[DFT-PBEsol] hexagonal Bi (bismuth) [P63/mmc], neutral V_Bi, 32-atom simulation cell: density of states within about 0.4 eV of the Fermi energy = 0.404 states/eV per atom
[hybrid DFT (HSE06)] monoclinic AsCsCu [C2/m]: density of states within about 0.4 eV of the Fermi energy = 0.367 states/eV per atom
[BEEF-vdW] tetragonal AsBaRh2Sn [I4mm]: density of states within about 0.4 eV of the Fermi energy = 0.522 states/eV per atom
[DFT-PBEsol] monoclinic Ni5Si2 [P2/m], Pt_Ni (11-fold site), 1 out of 20: density of states within about 0.4 eV of the Fermi energy = 0.603 states/eV per atom
[DFT (r2SCAN)] A15 niobium-tin [Pm-3n], Ni_Sn, 1 out of 8: density of states within about 0.4 eV of the Fermi energy = 1.105 states/eV per atom
[DFT (r2SCAN)] orthorhombic Al3Pt4SnY2 [C222], Cu_Pt (site 1 of 3), 1 out of 12: density of states within about 0.4 eV of the Fermi energy = 0.445 states/eV per atom
[DFT-PBEsol] rock-salt InAs [Fm-3m], Na substituting for In, 1 in 16: density of states within about 0.4 eV of the Fermi energy = 0.541 states/eV per atom
[vdW-DF2] orthorhombic MoPd7 [Fmmm], Cu_Pd (next to 2 Mo and 10 Pd), 1 out of 28: density of states within about 0.4 eV of the Fermi energy = 0.976 states/eV per atom